{"formula": "ferroelectric orthorhombic HfO2", "case": "N_O–F_O center, charge +1, spin 1/2, on the O site with 3 Hf at a mean 2.10 Å and the O site with 3 Hf at a mean 2.10 Å, about C1 symmetry, nucleus: O with 3 Hf at 2.03 to 2.17 Å, 2.63 Å from the atom with the most spin", "xc": "HSE", "remark": "the electron may be partly the host's own", "site-projected net spin of p character (PAW sphere) [electrons]": 0.039}